Calculated properties

[HSE06 hybrid DFT] (010) Rh₅Cu surface [C2/m], 5.6-Å-thick slab: density of states within about 0.2 eV of the Fermi level = 0.895 states/eV per atom
[HSE06 hybrid DFT] (101̄0) La₂Pd₆Al surface [P3̄m1], 14.9-Å-thick slab: density of states within about 0.2 eV of the Fermi level = 0.316 states/eV per atom